Calculated properties

Compound  Symmetry  Case  Functional  Remark  Result
Y2O3  Ia-3  Zr migration by the vacancy mechanism, bixbyite, on Y's site, paired with a vacancy of Y, charge -2  r2SCAN  -  E_mig for 3D diffusion 3.33 eV; maximum saddle-point energy of jumps in which the solute moves 3.33 eV
AlAs  -  Ta migration by the interstitial mechanism, zinc-blende, charge +2, unpaired electrons: 3  RPA+ on HSE06's orbitals  If the spin changes on the way, to 1 unpaired electrons, the barrier in r2SCAN could be as low as 2.27 eV; If the spin changes on the way, to 1 unpaired electrons, the barrier in HSE06 could be as low as 2.34 eV  barrier to long-range migration in 3D 2.55 eV
GaP  -  Au migration by the interstitial mechanism, zinc-blende, charge -1  r2SCAN  -  barrier to long-range migration in 3D 1.08 eV
tin(IV) oxide  P42/mnm, no. 136  V_Sn-mediated La_Sn diffusion, rutile, q = -5  r2SCAN  The guest and the vacancy have formal charges of one sign, so they may repel, and be kept together only by the definition  migration barrier along [0 0 1] 3.54 eV; maximum saddle-point energy of jumps in which the solute moves 1.18 eV; Em (3D, upper bound) 4.11 eV
zinc telluride  -  V_Zn-mediated Cu_Zn diffusion, q = -2, unpaired electrons: 1  r2SCAN  At the lowest form or the saddle a carrier is only weakly bound, and spreads over much of the supercell  E_mig for 3D diffusion 1.20 eV; maximum saddle-point energy of jumps in which the solute moves 0.96 eV
ZnS  -  He migration by the interstitial mechanism, zinc-blende, charge 0  RPA+ on HSE06's orbitals  this method missed its lab check  barrier to long-range migration in 3D 0.72 eV
Bi2OSe2  P4/nmm, no. 129  migration of the oxygen vacancy, ion charge: -2, path: the easiest  r2SCAN+rVV10 on a learned potential's paths  -  Em 0.46 eV
HfSiO4  -  Mg migration by the interstitial mechanism, zircon-type, charge +2  CCSD(T) embedded in RPA+  this method missed its lab check  migration barrier along [0 0 1] 0.34 eV
boron nitride  -  V_B-mediated Al_B diffusion, zinc-blende, q = -3  HSE06  this method missed its lab check  barrier to long-range migration in 3D 3.36 eV
Al2O3  C2/m  K migration by the interstitial mechanism, θ-phase, charge +1  r2SCAN  -  migration barrier along [0 1 0] 0.74 eV; activation barrier for migration along the (0 0 1) plane (upper bound) 3.02 eV; Em (3D, upper bound) 3.27 eV
HfO2  Pca21  As migration by the interstitial mechanism, polar orthorhombic, charge +5  HSE06  -  migration barrier along [0 0 1] 2.69 eV
hexagonal dilithium peroxide  -  migration of the lithium vacancy, ion charge: 1, path: the easiest  HSE06 on a learned potential's paths  -  Em 0.35 eV
monoclinic zinc diarsenide  -  zinc hopping between interstitial positions, path: the easiest  HSE06 on a learned potential's paths  -  Em 0.57 eV
GaAs  -  Te migration by the vacancy mechanism, zinc-blende, on As's site, paired with a vacancy of As, charge +2  HSE06  The guest and the vacancy have formal charges of one sign, so they may repel, and be kept together only by the definition; The lowest form's or the saddle's largest moves, in the smaller cell and then in HSE06, add up to over 0.8 Å, so HSE06's value is less sure; this method missed its lab check  barrier to long-range migration in 3D 2.75 eV
molybdenum  -  hydrogen hopping between interstitial positions  r2SCAN  -  E_mig for 3D diffusion 0.18 eV
yttrium aluminium garnet  Ia-3d, no. 230  ruthenium hopping between interstitial positions, garnet, q = +1, unpaired electrons: 1  r2SCAN  -  migration barrier along [1 1 1] 0.87 eV; Em (3D, upper bound) 0.97 eV